Q: What does HSE06 give for the (11-20) facet of Mo₂O₃ (dimolybdenum trioxide) in R-3c (9.3 Å thick film)?
A: The calculated Eg is 0.00 eV.

Task: estimate the PBEsol result for Mn₄NbZr in P-3m1.
Answer: elastic modulus C13 166.8 GPa, elastic modulus C33 338.6 GPa, elastic modulus C44 56.14 GPa, largest on-site spin moment 0.430 μ_B, Voigt-Reuss-Hill Poisson ratio ν_VRH 0.381 and vL (polycrystal) 5.963 km s⁻¹